Crystal, System, Theory, Remark, Additional specific resistance due to the solute [fΩ m²], Sharvin-corrected specific resistance [fΩ m²], Average electron reflection coefficient [%], Landauer conductance per unit area [×10¹⁵ S/m²]
nickel-containing Σ = 7 (321)[-111] symmetrical tilt boundary in face-centred cubic Cu, "substituting for Cu, 4.18 solute atoms per nm²", r2SCAN + Landauer transport, this method missed its lab check on pure metals' clean boundaries; the solute hardly binds there; the solute's site lies off the boundary plane; may not be converged, 0.066, 0.223, 20.3, 0.9120
bcc W Σ17(530)/[001] symmetric tilt GB with C solute atoms, "interstitial, 1.14 solute atoms per nm²", PBEsol+SOC + Landauer transport, the same calculation in r2SCAN missed its lab check on pure metals' clean boundaries; may not be converged, -0.15, 1.47, 53.5, 0.3635